Computed values

We ran r2SCAN+rVV10 on LiGaP₂S₆ in P3̄1c and found that its mass per unit volume is 2.78 g/cm3 and its cohesion energy is 3.63 eV atom⁻¹.